Simulation summary

| crystal | case | theory | remark | increase in potential energy at t = 217.2 fs [eV] | increase in potential energy at t = 259 fs [eV] |
|---|---|---|---|---|---|
| Si(100)-(2×1), with one H on each dimer atom | one impact of a neutral 25 eV Ne atom, incident along the normal, on a line that passes 1.92 Å from Si 1.2 Å below the top and 0.14 Å from Si 2.5 Å below the top, slab at 0 K, depths below the host's highest atom, negative above it | r²SCAN molecular dynamics | one trajectory, not a mean | 13.19 | 12.37 |